formula; space group; functional; mean electron mass [electron masses]
rubidium lanthanum selenide RbLaSe2; P6_3/mmc, no. 194; r2SCAN+rVV10; 0.69